At the DFT-HSE06 level, a neutral missing Ti atom (VTi) (next to 12 Ti) in Ti7Al (Fm-3m, No. 225) (aluminum-rich, 32 atoms/cell) (remark: doubtful: it includes the strain energy of another functional's geometry) shows a defect formation energy of 1.8 eV.
At the PET-OMat-S (machine-learned potential) level, a neutral Sr interstitial in SrRhAs (P63/mmc) (24-atom cell, from the pure elements) shows a defect formation energy of 2.9 eV.
At the DFT-PBEsol level, a neutral missing Na atom (VNa) in NaGaAs (C2/m, No. 12) (pure-element reservoirs, 36-atom supercell) shows a defect formation energy of 1.3 eV.
According to DFT-PBEsol, a neutral missing Sb atom (VSb) (4-fold site) in BaCu2Sb2 (P4/nmm, No. 129) (pure-element reservoirs, 30-atom supercell) has a defect formation energy of 1.1 eV.
According to PET-OMat-S+D3(BJ) (machine-learned potential), a neutral Sb antisite on the Te site (SbTe) (site 1 of 3) in Sb2SeTe2 (P-1, No. 2) (pure-element reservoirs, 30-atom supercell) has a defect formation energy of 0.7 eV.
According to DFT (LDA), a neutral missing Cd atom (VCd) (next to 3 O and 1 S) in Cd2OS (P3m1, No. 156) (pure-element reservoirs, 36-atom supercell) (remark: doubtful: it includes the strain energy of another functional's geometry) has a defect formation energy of 3.5 eV.
According to DFT-r2SCAN, a neutral Zr vacancy (next to 4 Ag and 8 Zr) in HfZr4Ag (P4/mmm) (24-atom cell, from the pure elements) has a defect formation energy of 2.3 eV.
At the r2SCAN+D3(BJ) level, a neutral missing In atom (VIn) (site 2 of 3) in In3GaAlSb5 (Imm2, No. 44) (pure-element reservoirs, 30-atom supercell) shows a defect formation energy of 2.8 eV.
According to AM05, a neutral missing Se atom (VSe) (next to 3 Cd and 1 Hg) in Cd4HgS2Se3 (Cm, No. 8) (pure-element reservoirs, 30-atom supercell) (remark: doubtful: it includes the strain energy of another functional's geometry) has a defect formation energy of 2.5 eV.
According to DFT-HSE06, a neutral Po vacancy in K2Po (Fm-3m) (24-atom cell, Po-rich) (remark: doubtful: it includes the strain energy of another functional's geometry) has a defect formation energy of 3.6 eV.
At the PET-OMat-S (machine-learned potential) level, a neutral missing Zr atom (VZr) in Li2CaZrAs4 (P4mm, No. 99) (pure-element reservoirs, 32-atom supercell) shows a defect formation energy of 4.3 eV.
At the vdW-DF2 level, a neutral K antisite on the Cs site (KCs) in Cs2KIrH6 (Fm-3m, No. 225) (pure-element reservoirs, 40-atom supercell) shows a defect formation energy of 0.1 eV.
According to DFT-r2SCAN, a neutral Ge-on-Ni antisite (site 4 of 4) in Ni9Ge2As (P4/mmm) (48-atom cell, from the pure elements) has a defect formation energy of 1.4 eV.
At the MS-PBEl level, the neutral N self-interstitial (N_i) in HfZrTi4N6 (P3m1, No. 156) (pure-element reservoirs, 48-atom supercell) (remark: doubtful: it includes the strain energy of another functional's geometry) shows a defect formation energy of 4.5 eV.
According to MACE-MPA-0 (machine-learned potential), a neutral Se interstitial in Pb5S3SeTe (Imm2) (30-atom cell, from the pure elements) has a defect formation energy of 1.0 eV.
At the AM05 level, a neutral As vacancy (next to 1 Al and 3 Ga) in GaAl2As3 (P3m1) (24-atom cell, from the pure elements) (remark: doubtful: it includes the strain energy of another functional's geometry) shows a defect formation energy of 3.1 eV.
According to DFT-r2SCAN, a neutral Li-on-Si antisite in Li2SiO3 (Cmc21) (36-atom cell, from the pure elements) has a defect formation energy of 10.2 eV.
At the r2SCAN+D3(BJ) level, a neutral missing Sb atom (VSb) (site 7 of 7) in InGa6Sb7 (Cm, No. 8) (pure-element reservoirs, 42-atom supercell) (remark: doubtful) shows a defect formation energy of 3.2 eV.
At the DFT-HSE06 level, a neutral In antisite on the Sn site (InSn) in Sr2PdIn2Sn4 (I4/mmm, No. 139) (pure-element reservoirs, 36-atom supercell) (remark: doubtful: it includes the strain energy of another functional's geometry) shows a defect formation energy of -0.2 eV.
According to DFT-r2SCAN, a neutral missing N atom (VN) (site 3 of 8) in ordered In0.75Ga0.25N (Cm, No. 8) (pure-element reservoirs, 32-atom supercell) has a defect formation energy of 2.0 eV.
At the DFT-r2SCAN level, a neutral missing Sc atom (VSc) in Sc2CoNiGa10 (P4/mmm, No. 123) (pure-element reservoirs, 28-atom supercell) shows a defect formation energy of 2.5 eV.
At the OFR2 level, a neutral Ag antisite on the In site (AgIn) in Ag6InSb (Pmm2, No. 25) (pure-element reservoirs, 32-atom supercell) (remark: doubtful: it includes the strain energy of another functional's geometry) shows a defect formation energy of 0.4 eV.
At the PET-MAD-S 1.6 (machine-learned potential) level, a neutral Se antisite on the Pb site (SePb) (site 2 of 5) in Pb5Sn3SSe7 (Pm, No. 6) (pure-element reservoirs, 32-atom supercell) shows a defect formation energy of 2.1 eV.
According to DFT (LDA), a neutral As vacancy (site 6 of 6) in Ga3Al5As8 (Cm) (32-atom cell, from the pure elements) (remark: doubtful: it includes the strain energy of another functional's geometry) has a defect formation energy of 3.9 eV.
At the r2SCAN+rVV10 level, a neutral Co vacancy (site 2 of 2) in IrCo6Ni (P-6m2) (24-atom cell, from the pure elements) shows a defect formation energy of 2.0 eV.
At the PET-MAD-S 1.6 (machine-learned potential) level, the neutral Au self-interstitial (Au_i) in BaMg2Au2 (I4/mmm, No. 139) (pure-element reservoirs, 25-atom supercell) shows a defect formation energy of 0.8 eV.
At the PET-OMAD-S (machine-learned potential) level, the neutral Al self-interstitial (Al_i) in In2GaAlP4 (P3m1, No. 156) (pure-element reservoirs, 32-atom supercell) shows a defect formation energy of 1.6 eV.
At the PET-OMat-S (machine-learned potential) level, a neutral Au antisite on the Mg site (AuMg) in MgAu5Al (P4/mmm, No. 123) (pure-element reservoirs, 28-atom supercell) shows a defect formation energy of 1.6 eV.
According to OFR2, a neutral missing Pt atom (VPt) in NbMo5Pt2 (P-4m2, No. 115) (pure-element reservoirs, 32-atom supercell) (remark: doubtful: it includes the strain energy of another functional's geometry) has a defect formation energy of 3.6 eV.
According to optPBE-vdW, the neutral Cu self-interstitial (Cu_i) in Ag8Cu (P-3m1, No. 164) (silver-rich, 36 atoms/cell) (remark: doubtful: it includes the strain energy of another functional's geometry) has a defect formation energy of 1.5 eV.
At the PET-OMat-S (machine-learned potential) level, a neutral missing Cr atom (VCr) in CrRu5Si4 (P4/mmm, No. 123) (pure-element reservoirs, 40-atom supercell) (remark: not the ground state) shows a defect formation energy of 1.0 eV.
According to rev-vdW-DF2, a neutral Se vacancy (site 2 of 3) in Ta2Se3Te (P-6m2) (36-atom cell, from the pure elements) has a defect formation energy of 2.6 eV.